Simulation summary

- Ta5Ag3 (Cmm2, No. 35): r2SCAN meta-GGA atomic volume 17.7 Å³/atom